DFT results

rev-vdW-DF2 gives a 2-atom Ru cluster on hydroxylated monoclinic HfO2(-111), with 2.3 terminal OH and 2.3 bridging OH per nm² (lowest-energy geometry found, no chemical reaction with the support) (remark: the same calculation in r2SCAN+rVV10 missed its lab check; rests on an intact structure that is metastable against reacting with the surface) an energy per atom relative to the bulk metal of 3.68 eV and a binding energy per atom against free atoms (positive if bound) of 3.48 eV.
r²SCAN+rVV10 predicts that a cluster of 4 Ru atoms on α-cristobalite SiO2(101) terminated by 2.4 OSi(CH3)3 and 2.4 OH groups per square nanometer (lowest-energy geometry found, no chemical reaction with the support) (remark: this method missed its lab check; may include a change of the surface itself; an atom lies within the surface; the flat form isn't level) has an energy per atom relative to the bulk metal of 3.53 eV and a binding energy per atom against free atoms (positive if bound) of 3.14 eV.
r²SCAN+rVV10 predicts that Zn_2 cluster on uncovered β-Si3N4(0001) (lowest-energy geometry found, no chemical reaction with the support) (remark: this method missed its lab check; the surface is metastable, as it has a lower form; the flat form isn't level) has an energy per atom relative to the bulk metal of -0.15 eV and a binding energy per atom against free atoms (positive if bound) of 1.83 eV.
PBEsol predicts that a 2-atom Fe cluster on the bare GaN(10-10) surface (lowest-energy geometry found, no chemical reaction with the support) (remark: the same calculation in r2SCAN+rVV10 missed its lab check) has an energy per atom relative to the bulk metal of 1.95 eV and a binding energy per atom against free atoms (positive if bound) of 3.71 eV.